crystal	space group	case	theory	remark	net spin moment [μB/atom]
LiFe₂IO₆	#146	-	vdW-DF2	-	0.0
GeVTe₃	#148	-	rVV10	-	0.4
Ti₂FeIr₂PdAl₂	#115	-	PBEsol+SOC	-	0.1
MnCo₅Ni₂	#139	-	r2SCAN+rVV10	-	1.8
Sc₅Co₄Ni	#123	+0.8% uniaxial strain parallel to [100]	DFT-r2SCAN	-	0.1
Co₄N	#221	-	DFT-PBEsol	-	1.2
MnSi2	P6422	on the lattice of VSi2	DFT-HSE06	-	0.8
CoPtSi	#216	using the IrPtSi cell parameters	DFT-PBEsol	-	0.0
NaTbO₂	#141	biaxial ε_∥ = +0.5%, (001) plane	DFT-PBEsol	-	1.5
Mn2RuSi	Pmmm	-	DFT-PBEsol	doubtful	0.5
MnCo4Ga3	R-3m	-3.6% biaxial strain in the (0001) plane	DFT (LDA)	-	0.5
corundum-type V₂O₃	#167	-	BEEF-vdW	-	0.8